* Ir_5 on the α-cristobalite SiO2(101) surface, surface Cl concentration 4.9 nm⁻², lowest-lying isomer found, unreacted with the support: r²SCAN+rVV10 (remark: this method missed its lab check; may include a change of the surface itself; rests on an intact structure that is metastable against reacting with the surface) binding energy per atom against isolated adatoms (positive if bound) 2.53 eV, energy to detach one atom as an isolated adatom 4.12 eV, energy per atom relative to the bulk metal 3.45 eV, binding energy per atom against free atoms (positive if bound) 4.12 eV, energy to split into adsorbed clusters of 3 and 2 atoms 5.28 eV
* Rh_6 supported on single-layer h-BN, lowest-lying isomer found, unreacted with the support: rev-vdW-DF2 (remark: the same calculation in r2SCAN+rVV10 missed its lab check) binding energy per atom against isolated adatoms (positive if bound) 2.27 eV, energy to detach one atom as an isolated adatom 3.14 eV, energy per atom relative to the bulk metal 2.49 eV, binding energy per atom against free atoms (positive if bound) 3.62 eV, energy to split into adsorbed clusters of 4 and 2 atoms 4.29 eV, energy to split into adsorbed clusters of 3 and 3 atoms 5.26 eV
* cluster of 6 Co atoms on Si(111) with each top Si atom bonded to one CH3, lowest-lying isomer found, unreacted with the support: HSE06+D3(BJ)//r²SCAN+rVV10 (remark: the same calculation in r2SCAN+rVV10 missed its lab check; an atom lies within the surface; includes the cost of raising sunken adatoms to the surface; a larger cell may hold a lower, longer shape; rests on an intact structure that is metastable against reacting with the surface) binding energy per atom against isolated adatoms (positive if bound) -0.30 eV
* 6-atom Sn cluster on the unpassivated (001) surface of β-Mo2N-type tetragonal W2N, lowest-lying isomer found, unreacted with the support: DFT-PBEsol (remark: the same calculation in r2SCAN+rVV10 missed its lab check; the surface is metastable, as it has a lower form) binding energy per atom against isolated adatoms (positive if bound) -0.39 eV, energy to detach one atom as an isolated adatom -1.02 eV, energy to split into adsorbed clusters of 4 and 2 atoms -0.17 eV, energy to split into adsorbed clusters of 3 and 3 atoms -0.36 eV
* supported Rh_5 cluster on bare c-TaN(100) with a distorted substrate, lowest-lying isomer found, unreacted with the support: r²SCAN+rVV10 (remark: this method missed its lab check; a larger cell may hold a lower, longer shape; rests on an intact structure that is metastable against reacting with the surface; the slab's magnetism may be an artefact; a soft, vacancy-free slab, unlike the real crystal) binding energy per atom against isolated adatoms (positive if bound) 0.43 eV, energy to detach one atom as an isolated adatom 0.76 eV, energy per atom relative to the bulk metal 0.88 eV, binding energy per atom against free atoms (positive if bound) 4.91 eV, energy to split into adsorbed clusters of 3 and 2 atoms 1.28 eV
* Cu_2 cluster on the clean AlN(10-10) surface, lowest-lying isomer found, unreacted with the support: rev-vdW-DF2 (remark: the same calculation in r2SCAN+rVV10 missed its lab check; the flat form isn't level) binding energy per atom against isolated adatoms (positive if bound) 0.49 eV, energy to detach one atom as an isolated adatom 0.99 eV, energy per atom relative to the bulk metal 0.97 eV, binding energy per atom against free atoms (positive if bound) 2.63 eV
* Pd_3 supported on the 0.25 ML (2×2) phase of hcp-bound O on Ru(0001), lowest-lying isomer found, unreacted with the support: DFT-PBEsol (remark: the same calculation in r2SCAN+rVV10 missed its lab check; rests on an intact structure that is metastable against reacting with the surface) binding energy per atom against isolated adatoms (positive if bound) 0.19 eV, energy to detach one atom as an isolated adatom 0.45 eV, energy per atom relative to the bulk metal 0.58 eV, binding energy per atom against free atoms (positive if bound) 3.86 eV
* a 5-atom Au cluster on bare TiN(100), lowest form found, unreacted with the surface: r²SCAN+rVV10 (remark: this method missed its lab check; a larger cell may hold a lower, longer shape; the program warned about an electronic state) binding energy per atom against isolated adatoms (positive if bound) 0.28 eV, energy to detach one atom as an isolated adatom 0.40 eV